Calculated properties

| compound | functional | remark | result |
|---|---|---|---|
| ScCl3(0001) grown on Ca2Pt3O8(0001) | r2SCAN+rVV10 with HSE06 band edges | - | valence offset (film less substrate) -3.35 eV; conduction offset (film less substrate) -1.16 eV |
| Im-3m Mo(110) on Pmc21 AlGaN2(010) [wurtzite (10-10)], fit 3 | r2SCAN+rVV10 | this method failed a lab check: work of separation | work of separation 3.21 J/m² |
| ZrN(100) grown on AlF3(10-14) | r2SCAN+rVV10 | - | shortest distance across 2.20 Å; interface dipole -3.35 eV |
| LiCl(100) grown on LaBr3(10-11) | r2SCAN+rVV10 | - | work of separation 0.183 J/m²; shortest distance across 2.77 Å; interface dipole -0.532 eV |